Computed values

Task: estimate the r2SCAN+rVV10 result for polar orthorhombic (Pca21) ZrO2 with Sr on 6.25% of the cation sites and W on 6.25% of the cation sites (zero external stress, one special quasi-random Zr28Sr2W2O64 cell, domain-wall-free switching with interchange of the spacer and polar layers) (remark: this method missed its lab check; real films switch at far lower fields).
Answer: intrinsic coercive field from max. dE/dP along the path, forward switching 5.5 MV/cm and backward-switching intrinsic Ec, from the steepest gradient of the energy–polarization path 7.7 MV/cm

Q: What does r2SCAN meta-GGA give for Hf0.5Zr0.5O2 (Pca2₁) doped with Ce at 12.5% of the cation sublattice (uniform switching through the tetragonal structure, (111) film, ε_biax = 0%, one quasirandom Hf14Zr14Ce4O64 cell) (remark: the same calculation in r2SCAN+rVV10 missed its lab check; real films switch at far lower fields)?
A: The intrinsic coercive field from max. dE/dP along the path, forward switching is 10.2 MV/cm and the backward-switching intrinsic Ec, from the steepest gradient of the energy–polarization path is 9.9 MV/cm.

Q: What does r2SCAN meta-GGA give for polar orthorhombic (Pca21) HfO2 with Ca on 3.12% of the cation sites and Nb on 6.25% of the cation sites (zero stress, one Hf29Nb2CaO64 SQS supercell, coherent switching path through the t-phase) (remark: the same calculation in r2SCAN+rVV10 missed its lab check; real films switch at far lower fields)?
A: The intrinsic coercive field from max. dE/dP along the path, forward switching is 15.4 MV/cm and the backward-switching intrinsic Ec, from the steepest gradient of the energy–polarization path is 15.2 MV/cm.

Q: What does DFT (PBEsol) give for polar orthorhombic (Pca21) ZrO2 with Sc on 6.25% of the cation sites and V on 6.25% of the cation sites (zero external stress, one special quasi-random Zr28Sc2V2O64 cell, domain-wall-free switching with interchange of the spacer and polar layers) (remark: the same calculation in r2SCAN+rVV10 missed its lab check; real films switch at far lower fields)?
A: The intrinsic coercive field from max. dE/dP along the path, forward switching is 4.8 MV/cm and the backward-switching intrinsic Ec, from the steepest gradient of the energy–polarization path is 7.0 MV/cm.

Task: estimate the r2SCAN+rVV10 result for polar orthorhombic Hf0.5Zr0.5O2 (space group Pca2₁) (ε = +1% (biaxial), (011) film, Hf16Zr16O64 SQS supercell, uniform P reversal, spacer and polar layers trading places) (remark: this method missed its lab check; real films switch at far lower fields).
Answer: intrinsic coercive field from max. dE/dP along the path, forward switching 14.1 MV/cm and backward-switching intrinsic Ec, from the steepest gradient of the energy–polarization path 14.4 MV/cm

Q: What does r2SCAN meta-GGA give for Be and Ge co-doped wurtzite AlN (4.17% and 4.17% of cation sites, respectively) (zero external stress, single Al44Be2Ge2N48 SQS cell, concerted ferroelectric switching via layered hexagonal geometry) (remark: the same calculation in r2SCAN+rVV10 missed its lab check; real films switch at far lower fields)?
A: The intrinsic coercive field from max. dE/dP along the path, forward switching is 32.7 MV/cm and the backward-switching intrinsic Ec, from the steepest gradient of the energy–polarization path is 33.0 MV/cm.

Q: What does DFT (PBEsol) give for polar orthorhombic (Pca21) HfO2 with Y on 12.5% of the cation sites and compensating vacancies on 3.12% of the O sites ((001) film at 0% biaxial strain, one quasi-random Hf28Y4O62 cell, uniform polarization reversal with the polar and spacer layers swapping roles) (remark: the same calculation in r2SCAN+rVV10 missed its lab check; real films switch at far lower fields)?
A: The intrinsic coercive field from max. dE/dP along the path, forward switching is 8.6 MV/cm and the backward-switching intrinsic Ec, from the steepest gradient of the energy–polarization path is 2.7 MV/cm.

Task: estimate the r2SCAN+rVV10 result for the polar Pca2₁ phase of HfO2 with 6.25 cat.% Lu and compensating vacancies on 1.56% of O sites ((001) film, 0% biaxial strain, Hf30Lu2O63 SQS cell, homogeneous polarization switching via Pbcm with O crossing the cation planes) (remark: this method missed its lab check; real films switch at far lower fields).
Answer: intrinsic coercive field from max. dE/dP along the path, forward switching 19.0 MV/cm and backward-switching intrinsic Ec, from the steepest gradient of the energy–polarization path 18.3 MV/cm